{"formula": "Mg3CrN4", "sg": "Pmn21", "xc": "DFT (r2SCAN)", "calculated band gap [eV]": 2.0}
{"formula": "Lu₂Ba₃O₆", "sg": "I4/mmm", "xc": "r2SCANh", "calculated band gap [eV]": 3.6}
{"formula": "SnGa₄As₂Se", "sg": "I-42m", "xc": "hybrid DFT (HSE06)", "calculated band gap [eV]": 0.9}
{"formula": "Ca5Ta4O15", "sg": "P-3c1", "xc": "hybrid DFT (HSE06)", "calculated band gap [eV]": 5.3}
{"formula": "Ba₂TeF₂", "sg": "P-3m1", "xc": "hybrid DFT (HSE06)", "calculated band gap [eV]": 3.0}
{"formula": "Sn₂CdBeP₄", "sg": "I-4", "xc": "DD-r2SCANH with spin-orbit coupling", "calculated band gap [eV]": 1.6}
{"formula": "NbCaO₄", "sg": "P2₁/c", "xc": "hybrid DFT (HSE06)", "calculated band gap [eV]": 3.8}
{"formula": "Ni₄Si", "sg": "Cmmm", "xc": "DFT (r2SCAN)", "calculated band gap [eV]": 0.0}